| compound | space group | case | method | result | experiment |
|---|---|---|---|---|---|
| Co3Tl2O8 | C2/m | - | WC | average DOS within approximately ±0.4 eV of the Fermi level 0.664 states/eV per atom; spin polarization around the Fermi energy -22.87 %; largest on-site spin moment 0.303 Bohr magnetons | - |
| Zr3InCN | P-3m1 | neutral N vacancy, 36-atom cell | r2SCAN+D3(BJ)-ATM | average DOS within approximately ±0.4 eV of the Fermi level 0.360 states/eV per atom | - |
| Y2MnPt3Si4 | P-4m2 | neutral antisite Si on the Pt sublattice (SiPt) (4-fold site), 30-atom cell, from the pure elements | GGA-PBEsol | formation enthalpy 1.93 eV | - |
| Ta5Sn (010) surface | Cmmm | 13.7 Å film | r²SCAN | calculated bandgap 0.00 eV | - |
| Ca3Ir2Ge4 (010) surface | C2/m | 4.3 Å film | r²SCAN | γ_surf 1.06 J/m^2 | - |
| Cs2LiSb | Cmcm | - | PET-MAD-S 1.6+D3(BJ) (machine-learned potential) | volume 42.2 Å^3/atom | - |
| Sr2In3Bi2 (100) surface | C2/m | 11.2 Å film | HSE12+SOC | average DOS within approximately ±0.2 eV of the Fermi level 0.369 states/eV per atom | - |
| Zr3Te (110) surface | P4/mmm | 10.5 Å film | GGA-PBEsol | workfunction 3.88 eV | - |
| α-Po | - | - | HSE | average DOS within approximately ±0.2 eV of the Fermi level 0.523 states/eV per atom; average band velocity magnitude at EF 17.92 10⁵ m/s | - |
| YCuOSe (100) surface | P4/nmm | 3.8 Å film | r2SCAN+D3(BJ)-ATM | calculated lowest direct bandgap 1.277 eV | bulk YCuOSe (P4/nmm): optical gap 2.58 eV (polycrystal, bulk sample) |
| TiNbMo4Ru2 (11-20) surface | R-3m | 4.4 Å film | GGA-PBEsol | calculated bandgap 0.00 eV | - |
| La3CSb | P63/mmc | (10-10) surface, 6.0 Å film | r2SCAN+SOC | γ_surf 0.58 J/m^2 | - |
| CsScCdBr6 (11-20) surface | P312 | 7.0 Å film | r²SCAN | CBM depth below vacuum 3.70 eV | - |
| Rh6CoPt2 | C2/m | - | r²SCAN | separation of the closest pair of atoms 2.655 Å | - |
| Li4MgZnCd2As4 | I-42m | - | rVV10 | harmonic average of the effective mass of holes over crystal directions 0.113 m0 | - |
| Ca2SiO4 | C2/c | - | r2SCAN+D3(BJ) | calculated lowest direct bandgap 5.454 eV | - |